DFT results

We ran RPBE on Au_4 cluster adsorbed on Ru(0001) (unreacted on the surface) (remark: the same calculation in r2SCAN+rVV10 missed its lab check; a larger cell may hold a lower, longer shape) and found that its energy of the heaped or upright form less the flat-lying form is 0.49 eV.

We ran r²SCAN+rVV10 on a 3-atom Cu cluster on bare MgO(100) (unreacted with the surface) (remark: this method missed its lab check; the flat form isn't level) and found that its energy of the heaped or upright form less the flat-lying form is -0.25 eV.

We ran RPBE on a 3-atom Cu cluster on Ag(111) (unreacted with the surface) (remark: the same calculation in r2SCAN+rVV10 missed its lab check) and found that its energy of the heaped or upright form less the flat-lying form is 0.45 eV.

When Rh_6 cluster adsorbed on Ir(111) (unreacted on the surface) is calculated with r²SCAN+rVV10 (remark: this method missed its lab check; a larger cell may hold a lower, longer shape; the program warned about an electronic state), the energy of the heaped or upright form less the flat-lying form is 1.26 eV.

When a 2-atom Al cluster on bare α-Al2O3(0001) (unreacted with the surface) is calculated with HSE06+D3(BJ)//r²SCAN+rVV10 (remark: the same calculation in r2SCAN+rVV10 missed its lab check), the energy of the heaped or upright form less the flat-lying form is -0.22 eV.

When a 4-atom gold cluster on the bare (0001) face of β-Si3N4 (unreacted on the surface) is calculated with HSE06+D3(BJ)//r²SCAN+rVV10 (remark: the same calculation in r2SCAN+rVV10 missed its lab check; the surface is metastable, as it has a lower form; the flat form isn't level), the energy of the heaped or upright form less the flat-lying form is -0.09 eV.

We ran r²SCAN+rVV10 on a 6-atom Ag cluster on bare Ti-terminated TiN(111) (unreacted on the surface) (remark: this method missed its lab check; a larger cell may hold a lower, longer shape; the slab's magnetism may be an artefact) and found that its energy of the heaped or upright form less the flat-lying form is 1.11 eV.

When Ir_3 cluster adsorbed on Cu(100) (unreacted on the surface) is calculated with r²SCAN+rVV10 (remark: this method missed its lab check; rests on an intact structure that is metastable against reacting with the surface), the energy of the heaped or upright form less the flat-lying form is 1.91 eV.

We ran r²SCAN+rVV10 on Ni_5 on the (101) face of α-cristobalite SiO2, single silanol number 4.9 OH/nm² (unreacted on the surface) (remark: this method missed its lab check; may include a change of the surface itself; rests on an intact structure that is metastable against reacting with the surface) and found that its energy of the heaped or upright form less the flat-lying form is -0.96 eV.

We ran HSE06+D3(BJ)//r²SCAN+rVV10 on Au_4/AlN(10-10) (clean surface) (unreacted on the surface) (remark: the same calculation in r2SCAN+rVV10 missed its lab check; a larger cell may hold a lower, longer shape) and found that its energy of the heaped or upright form less the flat-lying form is 0.26 eV.

We ran r²SCAN+rVV10 on W_3/GaN(10-10) (clean surface) (unreacted on the surface) (remark: this method missed its lab check) and found that its energy of the heaped or upright form less the flat-lying form is 1.14 eV.

We ran rev-vdW-DF2 on In_4 on single-layer WSe2 (unreacted on the surface) (remark: the same calculation in r2SCAN+rVV10 missed its lab check) and found that its energy of the heaped or upright form less the flat-lying form is 0.63 eV.

When a 4-atom Rh cluster on Rh(111) (unreacted with the surface) is calculated with r²SCAN+rVV10 (remark: this method missed its lab check; the slab's magnetism may be an artefact; its magnetic state differs between methods), the energy of the heaped or upright form less the flat-lying form is 1.40 eV.

When Ta_3 on fully CH3-terminated Si(111) (one CH3 on each top Si atom) (unreacted on the surface) is calculated with DFT (PBEsol) (remark: the same calculation in r2SCAN+rVV10 missed its lab check; may include a change of the surface itself; rests on an intact structure that is metastable against reacting with the surface), the energy of the heaped or upright form less the flat-lying form is -1.35 eV.

We ran r²SCAN+rVV10 on a 3-atom antimony nucleus on the clean monoclinic HfO2(-111) surface (unreacted on the surface) (remark: this method missed its lab check; the heaped form may be barely stable, or a saddle) and found that its energy of the heaped or upright form less the flat-lying form is 1.09 eV.

When Cu_3/NiAl(110) (clean surface) (unreacted on the surface) is calculated with RPBE (remark: the same calculation in r2SCAN+rVV10 missed its lab check), the energy of the heaped or upright form less the flat-lying form is 0.70 eV.

When a 3-atom copper cluster on the bare (001) face of β-Mo2N (unreacted on the surface) is calculated with RPBE (remark: the same calculation in r2SCAN+rVV10 missed its lab check; a much lower form may have been missed), the energy of the heaped or upright form less the flat-lying form is 1.85 eV.

When graphene with an adsorbed Al_4 cluster (unreacted on the surface) is calculated with DFT (PBEsol) (remark: the same calculation in r2SCAN+rVV10 missed its lab check), the energy of the heaped or upright form less the flat-lying form is -0.06 eV.

We ran DFT (PBEsol) on a supported Au_2 cluster on θ-TaN(0001) terminated by a complete NH layer at the next N positions (unreacted on the surface) (remark: the same calculation in r2SCAN+rVV10 missed its lab check; an idealized termination) and found that its energy of the heaped or upright form less the flat-lying form is -0.38 eV.

We ran HSE06+D3(BJ)//r²SCAN+rVV10 on Co_6 on single-layer WS2 (unreacted on the surface) (remark: the same calculation in r2SCAN+rVV10 missed its lab check; rests on an intact structure that is metastable against reacting with the surface; the program warned about an electronic state) and found that its energy of the heaped or upright form less the flat-lying form is -0.18 eV.

We ran RPBE on Bi_3 cluster adsorbed on W(110) (unreacted on the surface) (remark: the same calculation in r2SCAN+rVV10 missed its lab check) and found that its energy of the heaped or upright form less the flat-lying form is 3.01 eV.

When a 3-atom Pt cluster on monolayer h-BN (unreacted with the surface) is calculated with DFT (PBEsol) (remark: the same calculation in r2SCAN+rVV10 missed its lab check), the energy of the heaped or upright form less the flat-lying form is -1.71 eV.

We ran r²SCAN+rVV10 on a 5-atom Al cluster on bare ZrN(100) (unreacted with the surface) (remark: this method missed its lab check) and found that its energy of the heaped or upright form less the flat-lying form is 0.59 eV.

We ran HSE06+D3(BJ)//r²SCAN+rVV10 on Co_2 on single-layer MoSe2 (unreacted on the surface) (remark: the same calculation in r2SCAN+rVV10 missed its lab check; an atom lies within the surface; rests on an intact structure that is metastable against reacting with the surface; the flat form isn't level) and found that its energy of the heaped or upright form less the flat-lying form is -0.18 eV.